First-principles data

Compound  Space group  System  Method  Lattice thermal conductivity in r2SCAN with dispersion forces at 300 K in the worst direction [W/(m K)]  Ratio of the lattice thermal conductivity in r2SCAN with dispersion forces at 300 K in the best direction to that in the worst  Mean width of the phonons, as a share of their frequency, in r2SCAN with dispersion forces at 300 K [%]  Share of the lattice thermal conductivity that is tunnelling between modes at 300 K by the Boltzmann equation in r2SCAN [%]
SnBe8Te10  P222_1  temperature: 300  Boltzmann equation in r2SCAN+rVV10  1.01  6.9  1.3  6.00